compound & symmetry & system & method & nearest-neighbor distance averaged over all atoms [Å] & ⟨d⟩ from the Se site to its 2 NNs [Å] \\
\hline
C$_7$H$_7$NO$_2$Se$_4$ & #14 & in the unit cell of C$_7$H$_7$NO$_2$S$_4$ & r2SCAN+D3(BJ) & 1.283 & 1.888 \\